First-principles data

Task: estimate the DFT-LDA result for Rb2MgGeTe4 (space group I-42m).
Answer: theoretical band gap 0.79 eV

Task: estimate the PET-MAD-S 1.6 (machine-learned potential) result for Hf2TiGeC4 (space group P3m1).
Answer: volume 14.3 Å³ per atom